Simulation summary

Formula; System; Method; Remark; Result
amorphous indium zinc oxide with an atomic In:Zn ratio of 1:1; defectless; r2SCAN; "such values missed their lab check; a learned potential made the glass"; "mean size of the quadrupole coupling C_Q of ⁶⁷Zn (highest of 7 quenched samples) 22.6 MHz; scatter (1σ) of the mean size of the quadrupole coupling C_Q of ⁶⁷Zn (over 7 quenched samples) 1.4 MHz"
amorphous gallium zinc oxide with an atomic Ga:Zn ratio of 1:2; 48 Zn atoms, defect-free, melt-quenched sample 5; LAK on r2SCAN geometries; "such values missed their lab check; a learned potential made the glass"; "mean size of the quadrupole coupling C_Q of ⁶⁷Zn (over all) 26.2 MHz; mean size of the quadrupole coupling C_Q of ⁶⁷Zn (over the 3 bonded to 3 O) 54.8 MHz; mean size of the quadrupole coupling C_Q of ⁶⁷Zn (over the 43 bonded to 4 O) 24.3 MHz"
amorphous gallium zinc oxide with an atomic Ga:Zn ratio of 5:1; 12 Zn atoms, defect-free, melt-quenched sample 6; r2SCAN with semicore states; "such values missed their lab check; a learned potential made the glass"; "mean size of the quadrupole coupling C_Q of ⁶⁷Zn (over all) 20.5 MHz; mean size of the quadrupole coupling C_Q of ⁶⁷Zn (over the 6 bonded to 4 O) 17.8 MHz; mean size of the quadrupole coupling C_Q of ⁶⁷Zn (over the 4 bonded to 5 O) 22.2 MHz"
amorphous gallium zinc oxide with an atomic Ga:Zn ratio of 2:1; 24 Zn atoms, defect-free, melt-quenched sample 4; LAK on r2SCAN geometries; "such values missed their lab check; a learned potential made the glass"; "mean size of the quadrupole coupling C_Q of ⁶⁷Zn (over all) 20.0 MHz; mean size of the quadrupole coupling C_Q of ⁶⁷Zn (over the 23 bonded to 4 O) 18.9 MHz"
amorphous indium zinc oxide with an atomic In:Zn ratio of 1:5; 60 Zn atoms, defect-free, melt-quenched sample 6; LAK on r2SCAN geometries; "such values missed their lab check; a learned potential made the glass"; "mean size of the quadrupole coupling C_Q of ⁶⁷Zn (over all) 21.1 MHz; mean size of the quadrupole coupling C_Q of ⁶⁷Zn (over the 5 bonded to 3 O) 51.5 MHz; mean size of the quadrupole coupling C_Q of ⁶⁷Zn (over the 50 bonded to 4 O) 18.9 MHz; mean size of the quadrupole coupling C_Q of ⁶⁷Zn (over the 5 bonded to 5 O) 13.6 MHz"
amorphous In-Ga-Zn oxide (In:Ga:Zn = 1:4:1); 12 Zn atoms, defect-free, quenched sample 7; LAK on r2SCAN geometries; "such values missed their lab check; a learned potential made the glass"; "mean size of the quadrupole coupling C_Q of ⁶⁷Zn (over all) 24.0 MHz; mean size of the quadrupole coupling C_Q of ⁶⁷Zn (over the 7 bonded to 4 O) 28.6 MHz; mean size of the quadrupole coupling C_Q of ⁶⁷Zn (over the 5 bonded to 5 O) 17.4 MHz"